compound & symmetry & theory & calculated band gap [eV] & experimental value \\
\hline
h-BN & P63/mmc & HSE06@PBE & 4.8 & band gap 6.4 eV (hexagonal, approximate) \\
cubic Na$_4$Br$_3$Cl & Pm$\bar{3}$m, No. 221 & DFT-HSE06 & 5.5 & - \\